{"compound": "monoclinic Cu₂Au₆Sn", "space_group": "C2/m, #12", "method": "r²SCAN", "remark": "metallic, and in good metals electrons carry most of the heat", "Pugh's ratio B/G": 6.89, "longitudinal wave velocity [km/s]": 2.89, "S-wave velocity V_S [km/s]": 1.01, "mean acoustic wave velocity [km/s]": 1.15, "Debye temperature θ_D [K]": 133, "minimum lattice thermal conductivity [W m⁻¹ K⁻¹]": 0.41}